{"formula": "Ni guest atoms at the symmetric (20-21)[1-210] tilt boundary of hcp Ru", "case": "solute in place of Ru, solute density per area 1.39 nm⁻²", "xc": "r²SCAN", "min. Ni-Ru interatomic distance, d_min [angstrom]": 2.36, "Bader charge of the Ni solute [e]": -0.03, "expansion normal to the boundary relative to the clean boundary [angstrom]": -0.03}